Simulation summary

pristine Rh(111), Cl atom (in Cl2OW; bonded to W, and to Rh of the surface) of reacted WOCl4 (split into Cl2OW (on Rh) and 2 × Cl (on Rh)), 1.01 nm⁻² coverage
functional: r2SCAN+rVV10
remark: other products may be lower
d(Cl–W): 2.35 Å
adsorbate–substrate bond distance d(Cl–Rh): 2.49 Å
vertical offset Δz from the highest non-H atom of the pre-adsorption surface: 2.6 Å